{"formula": "CF adsorbed on the Rh(211) surface", "xc": "rev-vdW-DF2", "shortest C–Rh bond length between adsorbate and surface [angstrom]": 1.97, "C–F bond length in the adsorbate [angstrom]": 1.34}